DFT results

DFT-r2SCAN predicts that Mg$_{6}$NiIn$_{2}$ in P-62m, No. 189 has a plasma frequency of 5.31 eV, a rms Fermi velocity of 7.84 ×10⁵ m/s, a resistivity times mean free path of 14.7 ×10⁻¹⁶ Ω m², a lowest plasma frequency of 5.11 eV, a highest plasma frequency of 5.70 eV and a resistivity times mean free path along best axis of 13.8 ×10⁻¹⁶ Ω m². DFT-HSE06 gives GaSnO$_{2}$Cl in P2$_{1}$/m, No. 11 a calculated band gap of 3.99 eV. DFT-r2SCAN gives UAuGa in P63/mmc a states at the Fermi level of 0.47 per eV per atom. DFT-r2SCAN gives KAg$_{2}$Cd$_{2}$F$_{7}$ in Imm2, No. 44 a volume of 16.9 Å³/atom.